PtSbP (space group P213) | DFT (PBE) | mass density: 9.91 g/cm3 | energy relative to competing phases: 77 meV per atom | cohesive energy E_c: 4.42 eV/atom
Li2CaHfF8 (space group I-4) | DFT (PBE) | mass density: 4.49 g/cm3 | energy relative to competing phases: 1 meV per atom | cohesive energy E_c: 5.30 eV/atom
LiNbO3-type PbNiO3 | r2SCAN+rVV10 | mass density: 9.04 g/cm3 | cohesive energy E_c: 4.45 eV/atom | electronic DOS g(E_F): 0.086 per eV per atom
Ta2NiTe2 (space group C2/m) | r2SCAN+rVV10 | mass density: 9.59 g/cm3 | energy relative to competing phases: 107 meV per atom | cohesive energy E_c: 5.60 eV/atom | electronic DOS g(E_F): 0.59 per eV per atom
K2MgH4 (space group I4/mmm) | DFT (PBE) | mass density: 1.59 g/cm3 | energy relative to competing phases: -13 meV per atom | cohesive energy E_c: 2.01 eV/atom
GdMg7 (space group Im-3m) | DFT (PBE) | mass density: 2.77 g/cm3 | energy relative to competing phases: 49 meV per atom | cohesive energy E_c: 1.77 eV/atom | electronic DOS g(E_F): 0.61 per eV per atom
cubic spinel ZnAl2S4 | DFT (r2SCAN) | mass density: 3.27 g/cm3 | energy relative to competing phases: -27 meV per atom | cohesive energy E_c: 4.13 eV/atom [lab value: density = 3.306 g/cm³ (spinel, X-ray density)]
CsRbCr2Br6 (space group P4/mmm) | r2SCAN+rVV10 | mass density: 4.58 g/cm3 | energy relative to competing phases: 3 meV per atom | cohesive energy E_c: 3.24 eV/atom | electronic DOS g(E_F): 0.17 per eV per atom
CsCl-type CsBr | r2SCAN+rVV10 | mass density: 4.57 g/cm3 | energy relative to competing phases: -334 meV per atom | cohesive energy E_c: 3.19 eV/atom [lab value: density = 4.43 g/cm³ (CsCl type), cohesive energy = 139.7 kcal/mol (experimental atomization energy per formula unit)]
alpha-NaFeO2 (space group R-3m) | hybrid DFT (HSE06) | mass density: 4.35 g/cm3 [lab value: NaFeO2 (phase not stated): density = 4.05 g/cm³]
CoFe2O4 (space group P4122) | r2SCAN+U | mass density: 5.26 g/cm3 | energy relative to competing phases: -34 meV per atom [lab value: CoFe2O4 (inverse spinel, Fd-3m): density = 5.29 g/cm³ (298 K, X-ray density)]
NbFeSb (space group F-43m) | DFT (PBE) | mass density: 8.50 g/cm3 | energy relative to competing phases: -131 meV per atom | cohesive energy E_c: 5.21 eV/atom